Simulation summary

[RPBE//r2SCAN+rVV10] (101) face of α-cristobalite (SiO2) bearing 4.9 single silanols (≡Si–OH) per square nanometre, reaction O-Zr(NMe2)3* + N2H4 → O-Zr(NMe2)2(NHNH2)* + HNMe2 (co-reactant's ligand exchange; following O-H* + Zr(NMe2)4 → O-Zr(NMe2)3* + HNMe2; the grafted Zr is bonded to one O and one OH of the surface), A_cell = 1.63 nm² (remark: not checked against measurements; the starting surface has a lower form): adsorption energy before reaction (negative if bound) = 0.01 eV, reaction energy (from the separated reactants to the separated products, at the best site found) = -0.44 eV